Relaxed structures from a DFT study of interstitial Al at the Si core of the basal 30° Shockley partial in SiC (P63mc)

They can include metastable forms and reference structures, such as a clean host or a free molecule. Learned potentials proposed many of the starting structures, and made any amorphous part.

The defect in the dipole's cell (AlC448Si448, charge -3), relaxed in r2SCAN:
897
Lattice="19.1785 -20.1684 -0.681 18.2296 20.1684 0.7312 0 0 12.3107" pbc="T T T"
Si 11.863 0.267 0.04
C 24.184 -2.821 0.084
Si 20.786 -2.195 0.117
C 15.386 -0.33 0.079
C 17.276 -17.957 0.199
Si 20.84 -17.332 0.201
C 20.885 -5.352 0.237
Si 19.094 -4.728 0.224
C 19.027 -2.833 0.15
Si 15.481 -2.219 0.188
C 15.556 -15.434 0.291
C 20.892 -15.44 0.257
Si 19.118 -14.813 0.268
C 19.147 -12.913 0.302
C 24.507 -12.925 0.329
Si 15.589 -12.293 0.33
Si 20.93 -12.293 0.303
C 15.594 -10.404 0.327
C 20.933 -10.398 0.309
Si 17.37 -9.775 0.305
Si 22.713 -9.764 0.331
C 17.359 -7.88 0.283
C 22.7 -7.863 0.321
Si 15.58 -7.263 0.296
Si 20.914 -7.245 0.284
C 15.557 -5.377 0.268
Si 13.777 -4.757 0.308
Si 24.445 -4.693 0.272
C 13.735 -2.864 0.272
Si 10.247 -2.316 0.334
C 13.81 -12.904 0.366
C 10.259 -10.392 0.424
C 26.29 -10.402 0.398
Si 12.038 -9.777 0.374
C 12.033 -7.894 0.353
Si 10.253 -7.287 0.414
Si 26.284 -7.191 0.42
C 10.249 -5.415 0.419
C 26.279 -5.254 0.414
Si 28.071 -9.765 0.467
C 28.067 -7.853 0.502
Si 8.479 -4.784 0.494
C 8.487 -2.907 0.534
C 31.704 -5.372 0.626
Si 29.93 -4.715 0.59
Si 8.664 0.252 0.59
C 3.227 -2.847 0.671
C 30.053 -2.847 0.703
Si 5.002 -2.219 0.652
Si 31.815 -2.196 0.736
C 5.079 -0.328 0.748
C 31.913 -0.3 0.85
Si 3.331 0.317 0.779
Si 35.435 0.323 0.85
Si 30.152 0.338 0.924
C 3.43 2.203 0.877
Si 7.05 2.788 0.937
Si 27.411 -1.782 1.003
C 8.848 2.117 0.986
C 30.205 2.241 1.028
Si 33.743 2.842 0.968
C 7.093 4.687 1.004
Si 5.305 5.337 0.974
Si 28.465 2.943 1.135
C 28.491 4.822 1.148
Si 10.695 5.296 1.127
Si 32.02 5.369 1.07
C 10.693 7.211 1.137
Si 7.115 7.861 1.056
Si 26.713 5.413 1.227
C 26.71 7.297 1.223
Si 12.474 7.85 1.214
Si 28.491 7.899 1.167
C 12.471 9.748 1.225
Si 24.929 10.398 1.223
C 24.931 12.28 1.22
C 24.993 2.266 1.296
Si 12.517 2.786 1.347
C 12.496 4.684 1.259
C 23.177 4.758 1.307
Si 16.074 5.348 1.324
Si 21.403 5.373 1.331
C 16.053 7.244 1.286
C 21.383 7.266 1.304
Si 17.828 7.875 1.304
Si 23.155 7.897 1.278
C 17.822 9.763 1.295
C 23.151 9.777 1.262
Si 14.256 10.384 1.27
Si 19.6 10.399 1.293
C 14.268 12.28 1.294
C 19.61 12.29 1.301
Si 12.489 12.913 1.269
Si 17.835 12.914 1.315
Si 23.162 12.909 1.268
C 23.179 14.79 1.301
Si 21.415 15.431 1.341
Si 25.078 0.363 1.397
C 14.334 2.19 1.412
C 19.697 2.218 1.41
Si 17.911 2.837 1.413
Si 23.224 2.868 1.35
C 17.861 4.726 1.351
C 17.865 14.801 1.35
Si 16.094 15.437 1.357
C 16.152 17.331 1.421
Si 17.936 17.966 1.43
C 23.329 -0.29 1.49
Si 19.794 0.323 1.517
C 18.016 19.858 1.504
C 18.046 -0.32 1.562
Si 14.443 0.299 1.592
C 19.937 -17.959 1.726
Si 18.172 -17.33 1.746
C 16.381 -2.847 1.727
C 21.697 -2.82 1.689
Si 18.134 -2.209 1.679
Si 23.466 -2.173 1.672
C 12.657 -0.352 1.688
C 18.22 -15.439 1.801
Si 16.451 -14.811 1.83
Si 21.796 -14.819 1.806
C 21.825 -12.916 1.842
Si 18.257 -12.294 1.843
C 18.261 -10.402 1.843
Si 20.039 -9.77 1.843
C 14.693 -7.882 1.844
C 20.027 -7.872 1.825
Si 18.244 -7.255 1.815
C 18.218 -5.366 1.776
C 23.569 -5.338 1.817
Si 16.434 -4.74 1.788
Si 21.77 -4.716 1.772
Si 12.823 -2.233 1.803
C 16.477 -12.913 1.861
Si 12.928 -12.28 1.914
Si 23.611 -12.296 1.864
C 12.929 -10.399 1.905
C 23.611 -10.396 1.878
Si 14.703 -9.775 1.867
Si 25.395 -9.761 1.927
C 25.385 -7.849 1.94
Si 12.912 -7.268 1.88
Si 23.593 -7.234 1.865
C 12.891 -5.381 1.863
Si 11.111 -4.758 1.941
C 11.064 -2.833 1.948
Si 9.367 -9.777 1.971
C 9.363 -7.9 1.958
Si 7.591 -7.277 2.019
C 7.599 -5.402 2.043
Si 27.263 -4.738 2.013
Si 28.995 -7.256 2.062
C 29.038 -5.384 2.097
Si 5.841 -4.75 2.105
Si 7.665 -2.256 2.115
Si 32.606 -4.729 2.192
C 5.879 -2.858 2.164
Si 2.356 -2.206 2.222
C 7.827 -0.367 2.192
C 27.556 -2.96 2.309
C 32.684 -2.833 2.283
Si 34.466 -2.201 2.297
C 2.429 -0.314 2.297
Si 0.676 0.322 2.324
Si 6.026 0.292 2.275
Si 29.32 -2.231 2.351
C 34.545 -0.307 2.383
Si 32.782 0.326 2.418
Al 27.681 0.51 2.42
C 6.128 2.176 2.444
Si 4.346 2.821 2.433
C 29.414 -0.37 2.482
C 32.853 2.218 2.504
C 4.399 4.715 2.495
Si 9.778 2.729 2.615
Si 31.095 2.856 2.565
C 9.791 4.647 2.631
C 31.129 4.75 2.614
Si 8 5.31 2.568
C 8.012 7.223 2.6
C 27.618 2.425 2.703
Si 29.371 5.409 2.684
C 29.38 7.294 2.698
Si 9.795 7.848 2.666
C 9.793 9.753 2.693
Si 25.866 2.92 2.804
C 25.82 4.801 2.785
Si 13.392 5.327 2.8
Si 24.056 5.398 2.831
C 13.377 7.228 2.768
C 18.721 7.254 2.849
C 24.042 7.285 2.814
Si 15.156 7.862 2.815
Si 20.495 7.883 2.842
Si 25.821 7.9 2.769
C 15.15 9.752 2.814
C 20.489 9.769 2.829
C 25.817 9.776 2.754
Si 11.581 10.379 2.76
Si 16.931 10.391 2.833
Si 22.265 10.402 2.807
C 11.594 12.274 2.793
C 16.943 12.286 2.849
C 22.272 12.289 2.81
Si 15.165 12.91 2.844
Si 20.5 12.915 2.841
C 11.604 2.136 2.887
C 22.348 2.23 2.906
Si 15.231 2.824 2.94
Si 20.572 2.847 2.934
C 15.188 4.713 2.863
C 20.524 4.736 2.882
Si 18.744 5.36 2.883
C 15.2 14.799 2.883
C 20.525 14.799 2.875
Si 18.758 15.435 2.898
C 25.997 -0.334 2.964
Si 22.439 0.334 3.018
C 17.029 2.207 2.961
C 18.808 17.327 2.958
C 15.394 -0.334 3.122
C 20.686 -0.31 3.073
Si 17.138 0.311 3.075
C 19.033 -2.835 3.233
C 24.463 -2.827 3.23
Si 20.795 -2.198 3.203
C 17.278 -17.956 3.278
Si 20.841 -17.333 3.276
C 20.893 -15.441 3.335
Si 19.119 -14.813 3.345
C 15.557 -5.378 3.341
C 20.887 -5.356 3.317
Si 19.096 -4.73 3.304
C 13.735 -2.869 3.329
Si 15.481 -2.222 3.252
Si 11.784 0.257 3.288
C 15.558 -15.433 3.368
C 13.812 -12.903 3.443
C 19.147 -12.914 3.379
C 24.504 -12.924 3.407
Si 15.59 -12.292 3.406
Si 20.93 -12.293 3.38
C 15.594 -10.404 3.401
C 20.933 -10.399 3.386
Si 12.038 -9.777 3.45
Si 17.37 -9.775 3.381
Si 22.714 -9.766 3.41
C 12.033 -7.893 3.43
C 17.359 -7.881 3.359
C 22.702 -7.864 3.401
Si 15.58 -7.263 3.373
Si 20.914 -7.247 3.363
Si 13.778 -4.759 3.38
Si 24.484 -4.717 3.355
Si 26.266 -2.17 3.385
C 10.259 -10.39 3.502
C 26.29 -10.406 3.477
Si 28.075 -9.777 3.547
Si 10.253 -7.288 3.482
Si 26.286 -7.238 3.503
C 10.247 -5.417 3.488
C 26.282 -5.351 3.49
C 28.074 -7.873 3.579
Si 8.476 -4.791 3.582
C 8.473 -2.918 3.643
Si 10.225 -2.315 3.594
C 31.713 -5.376 3.712
Si 29.944 -4.733 3.69
C 3.228 -2.846 3.743
Si 5.003 -2.218 3.721
C 5.087 -0.327 3.791
Si 3.334 0.316 3.837
Si 8.59 0.266 3.837
C 30.098 -2.859 3.875
Si 31.845 -2.192 3.862
Si 35.439 0.324 3.931
C 31.916 -0.296 3.975
Si 30.149 0.344 4.015
C 3.433 2.202 3.951
Si 7.035 2.805 4.024
Si 33.746 2.844 4.045
C 8.813 2.14 4.083
C 30.217 2.24 4.113
C 7.085 4.697 4.083
Si 5.302 5.34 4.051
Si 32.023 5.37 4.147
Si 7.114 7.858 4.133
C 10.214 -0.506 4.155
Si 28.48 2.932 4.209
C 28.495 4.814 4.244
Si 10.696 5.297 4.202
C 10.694 7.211 4.214
Si 28.493 7.902 4.245
C 12.501 4.689 4.33
Si 26.718 5.413 4.303
C 26.713 7.297 4.302
Si 12.475 7.847 4.295
C 12.473 9.744 4.309
C 23.152 9.777 4.34
Si 14.257 10.383 4.349
Si 24.929 10.399 4.3
C 24.932 12.281 4.296
Si 12.493 12.907 4.347
Si 23.162 12.909 4.344
C 24.995 2.245 4.359
Si 12.53 2.796 4.417
Si 23.226 2.859 4.421
C 17.86 4.725 4.428
C 23.18 4.752 4.384
Si 16.072 5.346 4.402
Si 21.405 5.37 4.408
C 16.053 7.242 4.365
C 21.385 7.264 4.382
Si 17.828 7.874 4.382
Si 23.156 7.896 4.355
C 17.822 9.762 4.373
Si 19.6 10.398 4.37
C 14.271 12.278 4.374
C 19.61 12.289 4.38
Si 17.836 12.913 4.394
C 17.867 14.8 4.43
C 23.179 14.791 4.374
Si 16.098 15.436 4.438
Si 21.416 15.432 4.417
Si 25.105 0.339 4.454
C 14.35 2.191 4.483
C 19.692 2.217 4.487
Si 17.906 2.836 4.491
C 16.161 17.33 4.508
Si 17.942 17.965 4.512
C 18.027 -0.319 4.64
C 23.343 -0.3 4.562
Si 19.783 0.321 4.593
C 18.019 19.858 4.585
Si 23.507 -2.185 4.734
C 12.84 -0.369 4.743
Si 14.526 0.298 4.652
C 19.941 -17.959 4.804
Si 18.174 -17.33 4.825
Si 21.78 -4.722 4.846
C 16.37 -2.844 4.805
C 21.727 -2.825 4.752
Si 18.127 -2.208 4.754
C 18.222 -15.439 4.879
Si 16.452 -14.809 4.907
Si 21.793 -14.815 4.885
C 16.477 -12.912 4.939
C 21.823 -12.915 4.919
Si 18.257 -12.294 4.921
Si 23.609 -12.298 4.943
C 18.26 -10.402 4.921
Si 14.709 -9.779 4.945
Si 20.038 -9.771 4.921
C 14.703 -7.894 4.921
C 20.025 -7.874 4.902
Si 18.242 -7.256 4.892
Si 23.596 -7.238 4.946
C 12.924 -5.42 4.94
C 18.213 -5.366 4.852
C 23.579 -5.345 4.896
Si 16.429 -4.739 4.866
Si 12.866 -2.261 4.876
Si 12.931 -12.275 4.991
C 12.931 -10.395 4.983
C 23.609 -10.4 4.957
Si 9.368 -9.772 5.049
Si 25.393 -9.769 5.01
C 9.366 -7.891 5.037
C 25.383 -7.865 5.024
Si 12.928 -7.288 4.957
Si 11.151 -4.838 5.014
Si 27.198 -4.671 5.028
C 11.162 -3.009 5.016
C 27.216 -2.748 5
Si 7.59 -7.278 5.098
Si 28.97 -7.236 5.139
C 7.592 -5.406 5.123
C 28.985 -5.337 5.173
Si 5.831 -4.755 5.184
C 5.847 -2.871 5.244
Si 7.602 -2.248 5.197
Si 32.611 -4.729 5.275
Si 2.365 -2.206 5.301
Si 29.061 -2.158 5.301
C 7.615 -0.359 5.292
C 32.704 -2.838 5.378
Si 34.476 -2.2 5.386
C 2.448 -0.314 5.374
Si 0.686 0.321 5.402
Si 5.929 0.307 5.367
C 29.186 -0.267 5.528
C 34.558 -0.306 5.465
Si 32.805 0.335 5.5
C 6.104 2.189 5.526
Si 4.336 2.831 5.512
C 32.861 2.224 5.586
Si 31.105 2.863 5.641
C 4.392 4.721 5.574
Si 8.002 5.309 5.644
Si 9.796 2.743 5.684
C 9.797 4.654 5.708
C 31.134 4.755 5.692
C 8.012 7.222 5.679
Si 9.796 7.846 5.746
C 27.595 2.371 5.764
Si 29.38 5.423 5.758
C 13.376 7.226 5.849
C 29.384 7.302 5.776
Si 25.822 7.904 5.844
C 9.792 9.75 5.775
C 25.818 9.781 5.831
Si 11.574 10.387 5.838
C 10.241 -0.516 5.894
C 11.635 2.154 5.947
Si 25.839 2.92 5.867
C 15.185 4.712 5.944
C 25.823 4.796 5.858
Si 13.389 5.324 5.882
Si 24.054 5.398 5.906
C 18.722 7.254 5.927
C 24.044 7.285 5.89
Si 15.154 7.862 5.894
Si 20.495 7.884 5.919
C 15.149 9.754 5.894
C 20.489 9.769 5.906
Si 16.93 10.392 5.911
Si 22.266 10.403 5.884
C 11.578 12.292 5.87
C 16.942 12.285 5.928
C 22.273 12.291 5.887
Si 15.165 12.911 5.923
Si 20.501 12.916 5.919
C 25.944 -0.286 6.018
C 17.023 2.207 6.041
C 22.348 2.23 5.979
Si 15.226 2.823 6.02
Si 20.57 2.848 6.008
C 20.523 4.737 5.958
Si 18.743 5.36 5.959
C 15.202 14.798 5.964
C 20.527 14.8 5.953
Si 18.76 15.436 5.978
C 18.814 17.329 6.04
C 20.685 -0.311 6.142
Si 22.438 0.333 6.08
Si 27.597 0.549 6.125
C 15.382 -0.33 6.231
Si 11.863 0.267 6.195
Si 17.128 0.313 6.17
C 19.036 -2.835 6.3
C 24.424 -2.802 6.327
Si 15.476 -2.219 6.34
Si 20.801 -2.199 6.265
C 17.281 -17.955 6.357
Si 20.84 -17.332 6.357
C 15.56 -15.431 6.447
C 20.892 -15.441 6.413
Si 19.119 -14.813 6.424
C 17.358 -7.881 6.437
Si 20.914 -7.248 6.439
C 15.555 -5.378 6.421
C 20.887 -5.356 6.39
Si 19.096 -4.731 6.377
Si 24.472 -4.7 6.436
C 13.731 -2.865 6.426
Si 26.209 -2.131 6.393
C 13.813 -12.9 6.521
C 19.147 -12.914 6.457
C 24.507 -12.927 6.484
Si 15.591 -12.291 6.485
Si 20.93 -12.294 6.458
C 15.594 -10.403 6.482
C 20.932 -10.4 6.464
Si 12.039 -9.775 6.529
Si 17.37 -9.775 6.46
Si 22.713 -9.767 6.488
C 12.033 -7.893 6.508
C 22.7 -7.866 6.479
Si 15.579 -7.263 6.451
C 26.278 -5.309 6.548
Si 13.776 -4.757 6.463
Si 10.246 -2.316 6.489
C 10.259 -10.388 6.579
C 26.29 -10.407 6.556
Si 28.073 -9.771 6.624
Si 10.253 -7.286 6.569
Si 26.283 -7.217 6.571
C 10.248 -5.414 6.574
Si 8.479 -4.784 6.649
C 28.067 -7.861 6.657
Si 29.904 -4.697 6.745
C 8.486 -2.907 6.689
Si 8.664 0.252 6.745
C 31.684 -5.353 6.783
C 3.229 -2.846 6.828
C 29.957 -2.802 6.841
Si 5.003 -2.219 6.808
Si 31.776 -2.19 6.895
C 5.08 -0.328 6.904
Si 3.332 0.317 6.935
C 31.896 -0.295 7.015
Si 35.442 0.326 7.011
C 3.431 2.203 7.033
Si 30.153 0.347 7.077
C 8.848 2.116 7.142
Si 7.05 2.788 7.093
Si 33.75 2.848 7.126
Si 5.305 5.336 7.129
C 30.208 2.247 7.18
C 7.093 4.687 7.16
Si 32.026 5.376 7.224
Si 7.115 7.858 7.212
Si 28.483 2.972 7.284
C 28.494 4.832 7.309
Si 10.695 5.296 7.284
C 10.693 7.211 7.295
Si 28.494 7.905 7.322
C 24.985 2.263 7.436
C 12.495 4.684 7.415
Si 26.716 5.425 7.376
C 16.053 7.244 7.443
C 26.713 7.303 7.376
Si 12.473 7.852 7.372
Si 23.156 7.897 7.431
C 12.469 9.751 7.386
C 23.152 9.777 7.417
Si 14.252 10.389 7.427
Si 19.6 10.399 7.447
Si 24.929 10.399 7.378
C 24.931 12.28 7.375
Si 12.478 12.923 7.424
Si 23.162 12.909 7.424
Si 25.056 0.364 7.541
Si 12.517 2.786 7.502
Si 23.213 2.87 7.497
C 17.859 4.727 7.505
C 23.177 4.758 7.46
Si 16.072 5.349 7.479
Si 21.401 5.374 7.485
C 21.384 7.266 7.46
Si 17.828 7.875 7.46
C 17.822 9.763 7.451
C 14.26 12.288 7.451
C 19.61 12.29 7.457
Si 17.835 12.915 7.471
C 17.866 14.801 7.509
C 23.179 14.79 7.457
Si 16.096 15.438 7.518
Si 21.417 15.431 7.497
C 23.317 -0.29 7.643
C 14.334 2.19 7.567
C 19.689 2.219 7.56
Si 17.905 2.839 7.566
C 16.162 17.33 7.593
Si 17.943 17.966 7.594
C 18.035 -0.322 7.71
Si 14.442 0.299 7.746
Si 19.778 0.324 7.661
C 18.022 19.859 7.663
C 21.7 -2.822 7.828
Si 18.123 -2.21 7.821
Si 23.47 -2.175 7.809
C 12.656 -0.352 7.843
C 19.939 -17.958 7.883
Si 18.174 -17.328 7.903
C 18.214 -5.368 7.927
Si 16.431 -4.741 7.941
Si 21.769 -4.719 7.921
C 16.373 -2.849 7.876
C 18.222 -15.438 7.958
Si 16.452 -14.808 7.986
Si 21.796 -14.819 7.962
C 16.477 -12.912 8.017
C 21.825 -12.916 7.997
Si 18.257 -12.294 7.999
Si 23.611 -12.297 8.02
C 18.26 -10.402 7.999
C 23.611 -10.398 8.034
Si 14.704 -9.774 8.023
Si 20.038 -9.772 7.998
C 14.693 -7.882 7.999
C 20.024 -7.875 7.978
Si 12.912 -7.268 8.036
Si 18.243 -7.256 7.968
Si 23.592 -7.233 8.022
C 12.891 -5.381 8.019
C 23.569 -5.337 7.972
C 27.199 -2.715 7.993
Si 12.822 -2.233 7.958
Si 12.929 -12.278 8.069
C 12.929 -10.397 8.061
Si 9.367 -9.775 8.127
Si 25.394 -9.761 8.084
C 9.363 -7.899 8.114
C 25.382 -7.851 8.095
Si 11.111 -4.758 8.096
Si 27.187 -4.648 8.092
C 11.063 -2.833 8.103
Si 7.591 -7.276 8.174
Si 28.965 -7.218 8.215
C 7.6 -5.402 8.199
C 28.975 -5.314 8.245
Si 5.841 -4.75 8.261
Si 32.587 -4.719 8.349
C 5.88 -2.858 8.32
Si 7.666 -2.256 8.271
C 7.828 -0.367 8.348
C 32.643 -2.826 8.432
Si 2.36 -2.206 8.38
Si 29.055 -2.149 8.374
Si 6.027 0.292 8.431
Si 34.445 -2.198 8.452
C 2.431 -0.314 8.454
C 34.54 -0.305 8.535
Si 0.68 0.323 8.481
Si 27.627 0.557 8.488
C 29.274 -0.278 8.622
Si 32.78 0.333 8.573
C 6.129 2.176 8.6
Si 4.346 2.821 8.589
C 32.853 2.224 8.657
Si 31.1 2.872 8.718
C 4.399 4.715 8.652
Si 8 5.31 8.724
C 27.609 2.378 8.842
Si 9.778 2.729 8.77
C 9.791 4.648 8.787
C 31.133 4.761 8.765
Si 29.375 5.418 8.843
C 8.013 7.223 8.757
Si 9.795 7.85 8.824
Si 25.844 2.947 8.937
C 25.828 4.813 8.928
C 13.377 7.23 8.925
C 29.381 7.299 8.854
Si 25.822 7.903 8.924
C 9.79 9.756 8.852
C 25.817 9.778 8.909
Si 11.571 10.395 8.915
C 11.571 12.302 8.947
C 11.604 2.136 9.043
C 15.187 4.713 9.019
C 20.517 4.742 9.035
Si 13.392 5.329 8.956
Si 18.739 5.363 9.037
Si 24.053 5.405 8.983
C 18.72 7.256 9.004
C 24.043 7.289 8.967
Si 15.154 7.865 8.971
Si 20.493 7.887 8.997
C 15.147 9.758 8.971
C 20.488 9.771 8.983
Si 16.928 10.394 8.989
Si 22.265 10.403 8.962
C 16.937 12.289 9.005
C 22.272 12.29 8.965
Si 15.157 12.917 9
Si 20.501 12.915 8.996
C 15.186 14.807 9.039
C 20.526 14.799 9.031
C 26.013 -0.225 9.087
C 17.028 2.207 9.116
C 22.33 2.242 9.052
Si 15.231 2.824 9.095
Si 20.559 2.854 9.084
Si 18.76 15.436 9.055
C 18.813 17.327 9.117
C 20.657 -0.308 9.212
Si 17.135 0.311 9.229
Si 22.397 0.347 9.151
Si 20.755 -2.197 9.327
C 15.392 -0.335 9.277
C 17.277 -17.955 9.433
Si 20.842 -17.333 9.433
C 19.006 -2.837 9.371
C 24.396 -2.782 9.383
Si 15.48 -2.223 9.406
Si 26.195 -2.093 9.402
Si 11.785 0.256 9.444
C 15.558 -15.432 9.523
C 20.893 -15.441 9.491
Si 19.119 -14.812 9.502
C 19.147 -12.913 9.535
Si 20.93 -12.293 9.536
C 20.932 -10.399 9.541
Si 17.37 -9.775 9.537
C 17.359 -7.88 9.514
Si 15.58 -7.263 9.529
Si 20.911 -7.249 9.515
C 15.557 -5.377 9.496
C 20.88 -5.359 9.465
Si 13.778 -4.759 9.536
Si 19.089 -4.731 9.453
Si 24.464 -4.688 9.508
C 13.734 -2.869 9.484
C 13.812 -12.902 9.599
C 24.505 -12.922 9.562
Si 15.59 -12.292 9.562
C 15.594 -10.404 9.557
C 26.29 -10.399 9.633
Si 12.038 -9.776 9.606
Si 22.713 -9.766 9.564
C 12.033 -7.893 9.586
C 22.699 -7.866 9.554
Si 10.253 -7.288 9.638
Si 26.281 -7.205 9.644
C 10.247 -5.417 9.644
C 26.269 -5.297 9.616
C 10.258 -10.389 9.657
Si 28.072 -9.763 9.701
C 28.065 -7.85 9.733
Si 8.476 -4.791 9.738
Si 29.89 -4.681 9.829
C 8.474 -2.918 9.799
Si 10.226 -2.315 9.75
C 31.674 -5.348 9.862
C 3.23 -2.846 9.899
C 29.919 -2.796 9.937
Si 5.005 -2.218 9.877
C 5.088 -0.327 9.947
Si 31.745 -2.182 9.979
Si 3.335 0.317 9.993
Si 8.591 0.266 9.992
C 31.885 -0.289 10.099
Si 35.437 0.325 10.083
C 3.433 2.203 10.107
Si 30.136 0.379 10.155
C 8.813 2.14 10.238
C 30.212 2.265 10.25
Si 7.035 2.805 10.18
Si 33.745 2.846 10.202
C 7.085 4.698 10.239
Si 5.302 5.342 10.207
C 10.215 -0.506 10.311
Si 32.023 5.372 10.303
Si 7.114 7.862 10.29
Si 28.471 2.928 10.372
C 28.487 4.809 10.387
Si 10.696 5.298 10.358
C 10.694 7.213 10.37
Si 12.474 7.853 10.449
Si 28.492 7.904 10.401
Si 25.02 0.478 10.524
C 24.958 2.338 10.476
C 12.501 4.689 10.486
C 23.165 4.777 10.536
Si 26.715 5.415 10.46
C 16.052 7.244 10.52
C 21.38 7.273 10.537
C 26.711 7.298 10.457
Si 17.827 7.876 10.537
Si 23.154 7.898 10.51
C 12.467 9.754 10.462
C 17.821 9.764 10.528
C 23.152 9.778 10.495
Si 14.251 10.391 10.504
Si 19.6 10.399 10.525
Si 24.93 10.399 10.456
C 14.256 12.291 10.529
C 19.609 12.291 10.534
C 24.932 12.281 10.452
Si 12.473 12.929 10.502
Si 17.834 12.915 10.548
Si 23.162 12.909 10.499
C 23.18 14.791 10.53
C 14.351 2.191 10.639
C 19.692 2.219 10.643
Si 12.531 2.796 10.573
Si 17.906 2.836 10.647
Si 23.197 2.898 10.565
C 17.859 4.726 10.584
Si 16.072 5.347 10.557
Si 21.395 5.383 10.562
C 17.863 14.802 10.584
Si 16.093 15.439 10.59
Si 21.417 15.432 10.572
C 23.292 -0.272 10.675
Si 19.777 0.323 10.747
C 16.152 17.331 10.655
Si 17.937 17.966 10.664
C 18.017 19.859 10.739
Si 23.36 -2.167 10.822
C 18.024 -0.32 10.796
Si 14.528 0.298 10.809
C 21.633 -2.825 10.874
Si 18.123 -2.209 10.907
C 12.842 -0.369 10.9
C 19.94 -17.959 10.959
Si 18.173 -17.331 10.98
C 18.221 -15.439 11.035
Si 21.794 -14.814 11.041
Si 18.242 -7.254 11.048
C 18.213 -5.364 11.008
C 23.565 -5.342 11.041
Si 16.428 -4.738 11.021
Si 21.76 -4.719 10.993
C 16.367 -2.844 10.96
C 27.105 -2.722 10.995
Si 12.868 -2.261 11.033
Si 16.451 -14.81 11.064
C 16.476 -12.912 11.095
C 21.824 -12.912 11.075
Si 12.928 -12.278 11.147
Si 18.257 -12.294 11.077
Si 23.611 -12.294 11.098
C 12.93 -10.397 11.139
C 18.26 -10.402 11.077
C 23.612 -10.393 11.112
Si 14.708 -9.78 11.101
Si 20.038 -9.77 11.076
C 14.704 -7.895 11.077
C 20.025 -7.872 11.058
Si 12.929 -7.288 11.113
Si 23.591 -7.232 11.095
C 12.925 -5.42 11.096
Si 9.368 -9.773 11.205
Si 25.396 -9.754 11.163
C 9.366 -7.892 11.192
C 25.386 -7.837 11.175
Si 11.152 -4.838 11.17
Si 27.162 -4.628 11.171
C 11.164 -3.009 11.172
Si 7.59 -7.278 11.254
Si 28.96 -7.21 11.294
C 7.592 -5.406 11.279
C 28.963 -5.303 11.327
Si 5.832 -4.756 11.339
Si 32.597 -4.725 11.42
C 5.847 -2.871 11.399
Si 7.603 -2.248 11.353
C 7.616 -0.359 11.448
C 32.667 -2.832 11.49
Si 2.363 -2.206 11.455
Si 34.454 -2.198 11.519
Si 29.023 -2.079 11.529
C 2.447 -0.314 11.529
Si 5.93 0.307 11.523
C 34.547 -0.306 11.608
C 29.234 -0.213 11.64
Si 0.684 0.321 11.556
Si 32.79 0.331 11.642
C 6.104 2.189 11.681
C 32.853 2.222 11.734
Si 4.336 2.832 11.668
C 4.393 4.722 11.73
Si 9.796 2.743 11.839
Si 31.095 2.86 11.798
C 31.13 4.753 11.846
Si 8.002 5.31 11.8
C 8.013 7.224 11.834
C 27.582 2.367 11.905
C 9.797 4.655 11.863
Si 29.372 5.415 11.913
C 29.381 7.297 11.928
Si 9.795 7.85 11.9
C 9.789 9.757 11.928
C 10.242 -0.515 12.05
C 25.812 -0.104 12.019
Si 25.834 2.922 12.02
C 25.818 4.8 12.015
Si 13.39 5.325 12.036
C 13.376 7.227 12.002
C 24.042 7.288 12.046
Si 15.154 7.863 12.048
Si 25.821 7.902 12.002
C 15.148 9.755 12.046
C 25.818 9.779 11.987
Si 11.57 10.395 11.993
Si 22.265 10.403 12.04
C 11.569 12.303 12.026
C 22.273 12.291 12.042
Si 25.733 -1.957 12.085
C 11.635 2.154 12.102
C 22.352 2.241 12.136
C 15.186 4.712 12.1
C 20.522 4.74 12.114
Si 18.742 5.361 12.115
Si 24.051 5.402 12.064
C 18.721 7.255 12.081
Si 20.493 7.887 12.076
C 20.488 9.771 12.062
Si 16.929 10.393 12.066
C 16.94 12.287 12.081
Si 15.161 12.914 12.076
Si 20.501 12.916 12.074
C 15.194 14.803 12.113
C 20.526 14.8 12.108
Si 18.759 15.436 12.131
Si 22.437 0.345 12.234
C 17.027 2.207 12.199
Si 15.228 2.823 12.176
Si 20.571 2.851 12.166
C 18.811 17.329 12.191
C 20.686 -0.307 12.298
Si 17.134 0.312 12.33
Si 27.593 0.514 12.268
